monoclinic LaO8Ta2Y (#8) ((1+1) SL) was studied in DFT (PBEsol), where its directionally averaged hole effective mass (harmonic mean) equals 3.251 m_0.

Within AK13, wurtzite AlN (P63mc) is found to have a directionally averaged hole effective mass (harmonic mean) of 0.807 m_0.